First-principles data

Within DFT (PBE), K2ReCl3Br3 (R3m) (+3% shear strain between [0001] and [1-100]) is found to have a largest spin moment on one atom of 2.203 μB, an energy relative to the unstrained cell of 0.513 meV/atom and a shear stress of 0.178 GPa.
PdMnTe$_{2}$Se$_{2}$ (P2/m, No. 10) was studied in DFT (PBEsol), where its magnetic moment equals 0.4 μB/atom.
Within SevenNet-l3i5 (machine-learned potential), HfSnGe$_{2}$O$_{8}$ (I-4, No. 82) is found to have a lowest optical phonon at the zone centre (negative if imaginary) of 109.4 cm⁻¹.
Within MACE-MPA-0 (machine-learned potential), Pt$_{2}$Co$_{2}$GeSi$_{3}$ (Pm, No. 6) is found to have a volume of 14 Å³/atom.
GaB$_{3}$N$_{3}$P (P3m1, No. 156) was studied in PBE+D3(BJ), where its formation energy equals 0.1 eV/atom.
ZrTiMoN3 (P3m1) was studied in PET-OMat-S (machine-learned potential), where its volume equals 11 Å³/atom.
Within rigid-ion Morse (force field), ordered Sn$_{0.5}$Ge$_{0.5}$O$_{2}$ (Cmmm, No. 65) (+4.5% uniaxial strain along [100], other dimensions held) is found to have a lowest optical phonon at the zone centre (negative if imaginary) of 169.2 cm⁻¹.
WCo3 (Pmmm) (no spin) was studied in DFT (PBE), where its calculated band gap equals 0.0 eV.
Within PET-OMat-S (machine-learned potential), TiCrC$_{2}$ (R-3m, No. 166) (+1.5% biaxial strain in the (0001) plane, other dimensions held) is found to have an energy relative to the unstrained cell of 6.754 meV/atom and a mean in-plane stress, positive in tension of 7.601 GPa.
TaMoS$_{4}$ (P-6m2, No. 187) (+3% biaxial strain in the (0001) plane, other dimensions held) was studied in rSCAN, where its calculated band gap equals 0.0 eV.
Within DFT (PBEsol), In$_{2}$GeHfO$_{7}$ (Cm, No. 8) (+1.5% biaxial strain in the (001) plane) is found to have a volume of 14 Å³/atom.
In$_{2}$AgF$_{3}$ (P-3m1, No. 164) was studied in PBE0@PBE, where its calculated band gap equals 1.7 eV.
InGa$_{2}$P$_{3}$ (Imm2, No. 44) was studied in LAK, where its calculated band gap equals 2.0 eV.
Within DFT (PBE), InB$_{5}$P$_{6}$ (Cm, No. 8) is found to have a mean distance from the In site to its 4 nearest neighbours of 2.415 Å.
Within revPBE, Ag$_{2}$Ca$_{2}$SbAs (Pmm2, No. 25) is found to have a density of states within about 0.2 eV of the Fermi level of 0.301 states/eV per atom.
An atomically thin sheet of BiSb$_{3}$Se$_{6}$ was studied in PBE0@PBE, where its ionization potential equals 6.2 eV.
Within HSE06@PBE, InB$_{2}$P$_{3}$ (R3, No. 146) (+2% biaxial strain in the (11-20) plane, other dimensions held) is found to have a calculated smallest direct gap of 1.163 eV.
TiCoCuAl (P4mm, No. 99) was studied in PET-OMat-S (machine-learned potential), where its volume equals 13 Å³/atom.
Within HSE06@PBE, Cd$_{3}$S$_{3}$O$_{10}$ (P2$_{1}$, No. 4) is found to have a calculated smallest direct gap of 5.022 eV.
In$_{2}$GaAl$_{2}$N$_{5}$ (Cm, No. 8) was studied in DFT (PBE), where its electron effective mass equals 0.15 m_e.
Hf$_{3}$Bi$_{2}$S$_{3}$ (P-62m, No. 189) was studied in MS2 (remark: doubtful: it includes the strain energy of another functional's geometry), where its formation energy equals -0.8 eV/atom.
Sn2GePb (Pmm2) (+3.6% shear strain between [010] and [001]) was studied in WC, where its density of states within about 0.2 eV of the Fermi level equals 0.152 states/eV per atom and its mean Fermi velocity equals 6.126 10⁵ m/s.
HfCrNbN$_{3}$ (I4mm, No. 107) was studied in PET-OMat-S (machine-learned potential) (remark: without LO-TO splitting), where its highest zone-center phonon equals 690 cm-1.
Within SCAN, LiAlO2 (P63/mmc) is found to have a calculated smallest direct gap of 4.469 eV.